First-principles data

Task: estimate the r²SCAN result for the (112) FeCoIr2 surface (space group I-4m2).
Answer: surface energy 2.20 J/m²